DFT results

When the fourth transition state in the aqueous cleavage of the Hf-O bond of Hf(OH)3-OHf(OH)3 (a cluster model of HfO2) by H2PO4⁻ (3 further explicit waters, etchant at 1 mol/L, a path on which the metal first binds the new group; at this point: Hf-O breaks) is calculated with ωB97M-V/SMD//B3LYP-D4, the Wiberg bond index of the Hf–O bond to the leaving group is 0.05, the central Hf atomic charge (IAO) is 1.78 e and the IAO atomic charge on the departing O atom is -0.85 e.